Relaxed structures from a DFT study of N on Ge's site at the perfect screw dislocation in Ge (Fd-3m)

They can include metastable forms and reference structures, such as a clean host or a free molecule. Learned potentials proposed many of the starting structures, and made any amorphous part.

The defect in the dipole's cell (Ge575N, net moment 1 μB), relaxed in r2SCAN:
576
Lattice="21.2816 -19.7002 2.0054 20.7081 19.7002 -2.014 0 0 16.0607" pbc="T T T"
Ge 30.175 10.239 -1.01
Ge 27.847 9.452 -0.777
Ge 13.865 6.913 -0.659
Ge 13.868 9.374 -0.723
Ge 25.524 6.186 -0.571
Ge 16.186 10.213 -0.58
Ge 23.176 10.284 -0.57
Ge 25.49 13.581 -0.609
Ge 18.554 6.141 -0.489
Ge 20.869 6.984 -0.482
Ge 20.857 9.444 -0.523
Ge 16.182 12.675 -0.542
Ge 23.167 12.746 -0.514
Ge 18.498 13.512 -0.468
Ge 18.588 3.683 -0.344
Ge 18.47 15.971 -0.327
Ge 20.777 16.824 -0.308
Ge 20.707 19.28 -0.051
Ge 16.453 0.381 -0.032
Ge 40.793 0.406 0.011
Ge 14.194 -0.475 0.05
Ge 5.837 0.471 0.087
Ge 25.834 -3.561 0.409
Ge 14.117 -2.94 0.374
Ge 5.714 2.921 0.375
Ge 36.067 3.634 0.402
Ge 28.199 -2.68 0.549
Ge 33.747 2.783 0.536
Ge 8.047 3.673 0.63
Ge 11.827 -6.301 0.746
Ge 11.838 -3.88 0.668
Ge 8.046 6.154 0.732
Ge 30.46 -6.952 0.876
Ge 31.352 6.926 0.855
Ge 31.356 9.397 0.938
Ge 30.462 -9.423 0.954
Ge 10.359 9.429 1.01
Ge 9.474 -6.998 1.081
Ge 29.032 6.136 1.149
Ge 10.36 6.959 1.091
Ge 32.76 -6.109 1.225
Ge 29.008 3.67 1.218
Ge 12.691 10.216 1.232
Ge 32.73 -3.608 1.335
Ge 26.682 10.274 1.275
Ge 26.678 12.746 1.344
Ge 7.064 -2.779 1.439
Ge 12.754 2.8 1.405
Ge 15.049 6.113 1.397
Ge 24.359 7.007 1.448
Ge 17.36 9.406 1.443
Ge 24.351 9.466 1.418
Ge 15.071 3.65 1.549
Ge 22.042 6.169 1.532
Ge 17.37 6.947 1.491
Ge 19.678 10.246 1.484
Ge 19.666 12.705 1.532
Ge 15.006 13.497 1.451
Ge 21.981 13.547 1.518
Ge 4.75 -3.648 1.564
Ge 35.082 -2.919 1.597
Ge 26.698 2.908 1.583
Ge 10.757 -0.57 1.676
Ge 19.765 2.859 1.697
Ge 22.071 3.709 1.667
Ge 21.947 16.004 1.666
Ge 34.912 -0.475 1.894
Ge 24.525 -0.384 1.945
Ge 26.849 0.461 1.858
Ge 17.549 -0.452 2.036
Ge 2.285 0.438 1.99
Ge 12.974 0.371 1.964
Ge 19.853 0.405 1.979
Ge 37.255 0.378 1.992
Ge 6.974 -0.343 2.116
Ge 20.035 -16.838 2.278
Ge 22.343 -15.983 2.298
Ge 22.26 -3.685 2.298
Ge 17.598 -2.911 2.278
Ge 24.573 -2.827 2.344
Ge 22.322 -13.522 2.433
Ge 19.965 -6.994 2.436
Ge 22.283 -6.144 2.447
Ge 15.289 -3.76 2.383
Ge 37.245 2.825 2.358
Ge 4.542 3.742 2.388
Ge 17.653 -12.762 2.474
Ge 24.637 -12.678 2.509
Ge 17.65 -10.301 2.526
Ge 24.64 -10.214 2.544
Ge 19.969 -9.454 2.482
Ge 15.299 -6.22 2.522
Ge 15.33 -13.604 2.567
Ge 26.968 -6.899 2.621
Ge 10.626 -2.897 2.614
Ge 12.98 -9.517 2.73
Ge 26.956 -9.363 2.684
Ge 12.987 -7.061 2.738
Ge 29.341 -3.611 2.712
Ge 32.545 3.624 2.666
Ge 29.303 -6.095 2.822
Ge 9.201 3.008 2.763
Ge 32.539 6.094 2.8
Ge 9.104 0.596 3.049
Ge 30.179 10.242 3.003
Ge 33.97 -7.024 3.23
Ge 8.301 -6.138 3.16
Ge 30.208 2.923 3.184
Ge 11.548 6.119 3.17
Ge 27.869 6.945 3.229
Ge 27.859 9.425 3.239
Ge 8.316 -3.661 3.283
Ge 30.067 0.509 3.273
Ge 11.552 3.646 3.314
Ge 13.86 9.411 3.296
Ge 31.633 -2.857 3.424
Ge 25.529 6.191 3.448
Ge 13.87 6.942 3.361
Ge 16.187 10.221 3.433
Ge 23.172 10.276 3.441
Ge 25.484 13.571 3.391
Ge 18.545 6.134 3.523
Ge 20.862 6.978 3.528
Ge 20.852 9.438 3.488
Ge 16.176 12.68 3.469
Ge 23.163 12.737 3.496
Ge 18.492 13.521 3.547
Ge 36.266 -3.744 3.599
Ge 3.544 -2.841 3.633
Ge 16.263 2.822 3.617
Ge 25.536 3.738 3.584
Ge 38.578 -2.906 3.701
Ge 23.237 2.89 3.697
Ge 18.577 3.673 3.664
Ge 18.464 15.981 3.689
Ge 20.771 16.828 3.71
Ge 38.512 -0.449 3.94
Ge 23.356 0.436 3.943
Ge 3.377 -0.395 3.986
Ge 21.052 -0.418 3.996
Ge 27.926 -0.359 3.981
Ge 16.314 0.374 3.987
Ge 40.82 0.403 3.991
Ge 20.686 19.282 3.99
Ge 13.994 -0.491 4.098
Ge 33.952 0.371 4.062
Ge 5.635 0.458 4.067
Ge 23.519 -16.807 4.277
Ge 18.853 -16.028 4.319
Ge 18.774 -3.728 4.299
Ge 21.083 -2.872 4.272
Ge 18.795 -6.187 4.437
Ge 25.742 -3.649 4.428
Ge 14.114 -2.941 4.387
Ge 5.711 2.922 4.391
Ge 36.066 3.646 4.433
Ge 18.828 -13.568 4.46
Ge 25.807 -13.499 4.52
Ge 21.146 -12.721 4.45
Ge 21.14 -10.26 4.493
Ge 23.459 -9.417 4.535
Ge 16.479 -7.031 4.516
Ge 23.453 -6.956 4.484
Ge 31.774 -0.584 4.511
Ge 14.16 -12.796 4.627
Ge 16.479 -9.492 4.551
Ge 25.77 -6.112 4.583
Ge 11.781 -3.696 4.643
Ge 28.052 -2.794 4.564
Ge 33.75 2.799 4.582
Ge 28.128 -12.682 4.694
Ge 14.162 -10.339 4.69
Ge 28.13 -10.222 4.709
Ge 11.782 -6.178 4.745
Ge 7.991 3.86 4.685
Ge 8 6.282 4.763
Ge 30.47 -6.978 4.897
Ge 31.356 6.939 4.875
Ge 30.458 -9.44 4.967
Ge 10.364 9.432 5.029
Ge 31.357 9.408 4.955
Ge 9.468 -6.986 5.102
Ge 10.355 6.971 5.101
Ge 32.826 -6.301 5.244
Ge 29.041 6.132 5.221
Ge 32.841 -3.886 5.341
Ge 29.041 3.648 5.314
Ge 12.695 10.21 5.289
Ge 26.67 10.285 5.272
Ge 7.073 -2.82 5.42
Ge 15.046 6.102 5.412
Ge 24.346 9.468 5.431
Ge 26.664 12.748 5.352
Ge 12.764 2.762 5.451
Ge 22.036 6.17 5.542
Ge 17.368 6.942 5.507
Ge 24.352 7.01 5.46
Ge 17.359 9.405 5.457
Ge 19.679 10.246 5.497
Ge 19.668 12.708 5.544
Ge 15.016 13.485 5.481
Ge 21.986 13.551 5.53
Ge 4.755 -3.667 5.565
Ge 35.112 -2.935 5.625
Ge 26.705 2.912 5.596
Ge 15.078 3.631 5.568
Ge 9.071 0.55 5.692
Ge 19.753 2.86 5.707
Ge 22.057 3.711 5.678
Ge 21.954 16.012 5.678
Ge 26.754 0.468 5.95
Ge 17.555 -0.454 5.991
Ge 35.194 -0.472 5.958
Ge 6.854 -0.39 5.981
Ge 24.465 -0.395 6.02
Ge 19.845 0.403 5.95
Ge 37.448 0.378 6.026
Ge 12.858 0.325 6.127
Ge 2.282 0.435 6.056
Ge 20.041 -16.843 6.285
Ge 22.348 -15.995 6.308
Ge 22.243 -3.692 6.323
Ge 17.593 -2.909 6.28
Ge 22.324 -13.534 6.446
Ge 15.287 -3.761 6.399
Ge 24.552 -2.841 6.375
Ge 37.277 2.822 6.366
Ge 4.539 3.74 6.401
Ge 17.658 -12.755 6.495
Ge 24.64 -12.692 6.525
Ge 17.65 -10.296 6.545
Ge 19.968 -9.454 6.501
Ge 19.959 -6.995 6.458
Ge 15.303 -6.219 6.528
Ge 22.274 -6.151 6.467
Ge 15.34 -13.595 6.597
Ge 24.631 -10.233 6.558
Ge 26.949 -6.954 6.63
Ge 9.201 2.876 6.631
Ge 12.979 -9.502 6.717
Ge 26.957 -9.418 6.694
Ge 12.981 -7.041 6.703
Ge 29.269 -3.675 6.694
Ge 32.508 3.628 6.706
Ge 29.274 -6.142 6.832
Ge 10.629 -3.025 6.776
Ge 32.526 6.103 6.823
Ge 30.176 10.246 7.019
Ge 31.775 -0.666 7.079
Ge 10.728 -0.614 7.061
Ge 8.282 -6.137 7.181
Ge 11.529 6.111 7.179
Ge 27.832 7.024 7.227
Ge 27.841 9.474 7.242
Ge 33.979 -7.036 7.316
Ge 8.277 -3.665 7.328
Ge 31.624 -3.073 7.275
Ge 30.195 2.854 7.34
Ge 11.513 3.637 7.299
Ge 13.867 9.375 7.322
Ge 13.865 6.913 7.378
Ge 25.492 13.576 7.413
Ge 18.554 6.141 7.539
Ge 25.519 6.197 7.458
Ge 20.869 6.984 7.544
Ge 20.857 9.445 7.504
Ge 16.188 10.211 7.454
Ge 23.176 10.287 7.456
Ge 16.183 12.671 7.494
Ge 23.166 12.748 7.513
Ge 36.283 -3.76 7.621
Ge 3.563 -2.844 7.639
Ge 16.28 2.829 7.642
Ge 25.528 3.741 7.596
Ge 18.499 13.512 7.567
Ge 38.585 -2.909 7.732
Ge 23.221 2.894 7.706
Ge 18.585 3.682 7.683
Ge 18.471 15.97 7.71
Ge 20.778 16.823 7.727
Ge 33.885 0.318 7.935
Ge 38.539 -0.457 8.019
Ge 3.51 -0.394 8.012
Ge 20.962 -0.422 8.015
Ge 27.842 -0.396 8.029
Ge 16.463 0.382 7.992
Ge 23.25 0.439 7.965
Ge 40.816 0.405 8.042
Ge 20.705 19.278 7.993
Ge 14.201 -0.473 8.077
Ge 5.832 0.47 8.118
Ge 23.513 -16.807 8.303
Ge 18.872 -16.02 8.332
Ge 18.754 -3.727 8.314
Ge 21.058 -2.876 8.289
Ge 30.061 0.539 8.307
Ge 25.742 -3.666 8.442
Ge 14.121 -2.938 8.403
Ge 5.712 2.92 8.406
Ge 36.073 3.625 8.433
Ge 18.84 -13.563 8.474
Ge 25.808 -13.501 8.546
Ge 21.154 -12.72 8.463
Ge 21.143 -10.262 8.507
Ge 16.466 -7.031 8.534
Ge 23.449 -6.962 8.5
Ge 18.781 -6.187 8.454
Ge 14.149 -12.778 8.644
Ge 16.473 -9.491 8.568
Ge 23.459 -9.42 8.55
Ge 25.769 -6.127 8.594
Ge 28.058 -2.822 8.592
Ge 33.759 2.758 8.559
Ge 14.147 -10.31 8.704
Ge 11.84 -3.877 8.697
Ge 8.046 3.672 8.661
Ge 28.121 -12.665 8.763
Ge 28.125 -10.211 8.757
Ge 11.83 -6.298 8.776
Ge 8.045 6.152 8.765
Ge 30.464 -6.974 8.911
Ge 31.352 6.964 8.897
Ge 30.462 -9.44 8.987
Ge 10.36 9.422 9.046
Ge 31.361 9.426 8.975
Ge 9.475 -6.992 9.11
Ge 10.361 6.954 9.123
Ge 28.996 6.274 9.217
Ge 32.782 -6.185 9.279
Ge 28.98 3.856 9.275
Ge 12.691 10.211 9.288
Ge 26.678 10.283 9.306
Ge 32.779 -3.716 9.396
Ge 12.755 2.8 9.436
Ge 15.051 6.111 9.432
Ge 24.348 9.475 9.446
Ge 26.677 12.752 9.373
Ge 7.065 -2.781 9.468
Ge 17.372 6.945 9.523
Ge 24.351 7.018 9.476
Ge 17.362 9.404 9.476
Ge 19.68 10.245 9.515
Ge 15.009 13.489 9.493
Ge 4.751 -3.651 9.59
Ge 35.108 -2.946 9.634
Ge 26.702 2.922 9.599
Ge 15.072 3.648 9.582
Ge 22.038 6.172 9.562
Ge 19.668 12.704 9.565
Ge 21.983 13.545 9.55
Ge 10.76 -0.569 9.704
Ge 19.757 2.86 9.728
Ge 22.06 3.712 9.699
Ge 21.948 16.003 9.7
Ge 35.017 -0.5 9.943
Ge 26.626 0.46 9.933
Ge 24.371 -0.396 10.018
Ge 2.283 0.436 10.029
Ge 12.979 0.37 9.994
Ge 19.841 0.407 10.022
Ge 37.32 0.371 10.035
Ge 17.542 -0.451 10.073
Ge 6.973 -0.344 10.146
Ge 20.041 -16.839 10.307
Ge 22.346 -15.984 10.33
Ge 22.232 -3.698 10.333
Ge 17.599 -2.909 10.311
Ge 15.291 -3.755 10.415
Ge 24.535 -2.842 10.376
Ge 37.26 2.82 10.386
Ge 4.543 3.742 10.421
Ge 22.321 -13.525 10.465
Ge 17.657 -12.765 10.507
Ge 24.635 -12.684 10.542
Ge 19.966 -9.46 10.514
Ge 19.955 -7 10.47
Ge 22.268 -6.155 10.48
Ge 15.338 -13.608 10.598
Ge 17.648 -10.304 10.558
Ge 24.633 -10.222 10.575
Ge 15.304 -6.213 10.554
Ge 10.628 -2.896 10.644
Ge 26.95 -9.377 10.717
Ge 26.954 -6.919 10.651
Ge 29.303 -3.647 10.723
Ge 32.544 3.637 10.684
Ge 12.987 -9.499 10.763
Ge 12.991 -7.048 10.771
Ge 29.291 -6.121 10.848
Ge 9.2 3.007 10.794
Ge 32.546 6.105 10.825
Ge 30.084 0.611 10.899
Ge 30.177 10.256 11.042
Ge 9.105 0.595 11.077
Ge 8.302 -6.135 11.19
Ge 30.184 3.013 11.192
Ge 11.549 6.117 11.203
Ge 33.971 -7.029 11.304
Ge 8.317 -3.659 11.312
Ge 11.553 3.644 11.346
Ge 27.845 7.006 11.295
Ge 13.862 9.406 11.34
Ge 27.847 9.467 11.291
Ge 31.606 -2.87 11.387
Ge 13.872 6.938 11.398
Ge 25.487 13.568 11.426
Ge 25.518 6.207 11.476
Ge 20.854 9.437 11.52
Ge 16.189 10.218 11.469
Ge 23.173 10.277 11.474
Ge 16.179 12.678 11.509
Ge 23.165 12.736 11.528
Ge 36.27 -3.753 11.646
Ge 25.526 3.755 11.593
Ge 18.546 6.133 11.556
Ge 20.862 6.978 11.561
Ge 18.495 13.519 11.583
Ge 38.578 -2.908 11.743
Ge 3.546 -2.845 11.664
Ge 16.264 2.82 11.65
Ge 23.231 2.897 11.726
Ge 18.577 3.673 11.699
Ge 18.464 15.979 11.727
Ge 20.771 16.827 11.745
Ge 27.972 -0.32 11.873
Ge 38.509 -0.453 12.007
Ge 3.379 -0.398 12.021
Ge 16.313 0.373 12.025
Ge 23.313 0.445 12.026
Ge 33.953 0.351 12.042
Ge 40.817 0.401 12.044
Ge 20.688 19.28 12.032
Ge 13.994 -0.49 12.133
Ge 21.025 -0.416 12.057
Ge 5.637 0.457 12.099
Ge 23.519 -16.808 12.311
Ge 18.771 -3.728 12.336
Ge 21.079 -2.871 12.314
Ge 31.714 -0.534 12.278
Ge 18.863 -16.027 12.351
Ge 25.74 -3.633 12.448
Ge 14.115 -2.939 12.42
Ge 5.712 2.922 12.423
Ge 18.833 -13.567 12.493
Ge 21.15 -12.719 12.483
Ge 21.142 -10.258 12.525
Ge 16.479 -7.029 12.549
Ge 23.455 -6.949 12.514
Ge 18.795 -6.186 12.472
Ge 36.068 3.639 12.454
Ge 25.808 -13.499 12.553
Ge 16.481 -9.489 12.583
Ge 23.461 -9.413 12.567
Ge 25.773 -6.101 12.609
Ge 28.049 -2.759 12.559
Ge 33.756 2.773 12.581
Ge 14.166 -12.789 12.652
Ge 28.129 -12.681 12.727
Ge 14.166 -10.334 12.721
Ge 28.13 -10.221 12.742
Ge 11.782 -3.692 12.675
Ge 7.991 3.861 12.716
Ge 11.783 -6.172 12.779
Ge 8.002 6.283 12.794
Ge 30.466 -6.976 12.925
Ge 31.355 6.939 12.9
Ge 30.46 -9.438 12.998
Ge 31.358 9.406 12.986
Ge 9.469 -6.976 13.138
Ge 10.356 6.975 13.132
Ge 10.363 9.438 13.061
Ge 32.798 -6.23 13.29
Ge 29.048 3.653 13.325
Ge 29.044 6.134 13.251
Ge 12.687 10.233 13.317
Ge 26.666 10.295 13.326
Ge 32.784 -3.786 13.384
Ge 15.049 6.095 13.444
Ge 26.662 12.755 13.396
Ge 7.075 -2.82 13.451
Ge 12.764 2.761 13.484
Ge 17.369 6.94 13.54
Ge 24.349 7.009 13.496
Ge 17.362 9.403 13.49
Ge 24.345 9.468 13.466
Ge 19.682 10.244 13.529
Ge 15.009 13.495 13.511
Ge 4.758 -3.669 13.597
Ge 26.709 2.939 13.589
Ge 15.08 3.626 13.601
Ge 22.034 6.172 13.578
Ge 19.672 12.705 13.576
Ge 21.99 13.549 13.563
Ge 35.089 -2.928 13.655
Ge 9.073 0.55 13.721
Ge 19.756 2.86 13.742
Ge 22.061 3.714 13.713
Ge 21.958 16.01 13.71
Ge 26.891 0.508 13.917
Ge 17.549 -0.455 14.036
Ge 35.092 -0.473 14.014
Ge 6.857 -0.391 14.012
Ge 24.563 -0.37 14.042
Ge 19.836 0.405 14.006
Ge 2.284 0.434 14.093
Ge 37.374 0.373 14.075
Ge 12.855 0.325 14.161
Ge 20.041 -16.844 14.321
Ge 22.349 -15.994 14.342
Ge 17.591 -2.91 14.317
Ge 15.286 -3.762 14.433
Ge 22.266 -3.676 14.357
Ge 24.582 -2.812 14.408
Ge 37.266 2.823 14.398
Ge 4.54 3.742 14.432
Ge 22.327 -13.532 14.478
Ge 17.656 -12.757 14.525
Ge 19.972 -9.449 14.534
Ge 19.969 -6.988 14.491
Ge 22.288 -6.136 14.5
Ge 15.337 -13.603 14.622
Ge 24.641 -12.687 14.557
Ge 17.652 -10.296 14.576
Ge 24.635 -10.226 14.589
Ge 15.302 -6.22 14.56
Ge 12.978 -9.503 14.747
Ge 26.958 -9.408 14.726
Ge 12.981 -7.042 14.735
Ge 26.951 -6.94 14.657
Ge 29.25 -3.665 14.686
Ge 9.202 2.875 14.661
Ge 32.468 3.515 14.704
Ge 10.628 -3.024 14.809
Ge 32.483 6.028 14.838
Ge 29.272 -6.131 14.853
Ge 31.456 -0.382 14.91
Ge 10.726 -0.614 15.094
Ge 8.28 -6.134 15.216
Ge 11.528 6.113 15.208
Ge 33.964 -7.003 15.343
Ge 31.524 -2.856 15.274
Ge 30.138 2.57 15.283
Ge 11.512 3.638 15.329
Ge 27.846 6.993 15.267
Ge 8.277 -3.663 15.362
N 29.983 0.655 15.537
Ge 25.546 3.73 15.618
Ge 36.264 -3.748 15.652
Ge 3.566 -2.844 15.67
Ge 16.282 2.828 15.675
Ge 23.237 2.893 15.735
Ge 38.571 -2.905 15.763
Ge 28.268 -0.176 15.933
Ge 33.697 0.365 15.948
Ge 3.518 -0.395 16.042
Ge 21.009 -0.418 16.046
Ge 23.321 0.439 15.99
Ge 38.503 -0.452 16.052
Ge 23.514 -16.806 16.335
Ge 18.762 -3.727 16.346
Ge 21.071 -2.873 16.321
Ge 18.866 -16.02 16.363
Ge 18.841 -13.559 16.504
Ge 21.158 -12.71 16.493
Ge 21.157 -10.245 16.538
Ge 23.488 -6.918 16.53
Ge 18.781 -6.189 16.485
Ge 25.811 -13.498 16.576
Ge 16.462 -9.507 16.598
Ge 23.479 -9.39 16.58
Ge 16.462 -7.041 16.564
Ge 25.82 -6.055 16.621
Ge 14.119 -12.822 16.668
Ge 14.13 -10.34 16.731
Ge 28.124 -12.659 16.793
Ge 28.128 -10.203 16.786
